First-principles data

crystal  system  theory  closest Cu-Ru separation at the solute atom [angstrom]  closest Cu-Al separation at the solute atom [angstrom]  Bader charge of solute Cu [e]  Hirshfeld magnetic moment of the Cu solute [μB]  atomic volume of the Cu solute (Voronoi) [Å^3]
substitutional Cu on the Al sublattice at the Σ7 (321)/[-111] STGB in CsCl-type RuAl  site of lowest segregation energy, one solute atom per 1.00 nm²  r²SCAN  2.52  2.60  -0.09  0.00  13.6